DFT results

[RPBE//rev-vdW-DF2] H* on Ir(111) with 3.9 pre-adsorbed CO* per nm², supercell area of 1.03 nm² (remark: the same calculation in rev-vdW-DF2 missed its lab check on clean surfaces): formation energy (against H2(g)) = -0.21 eV, change in adsorption energy from the clean surface (positive if weaker) = 0.16 eV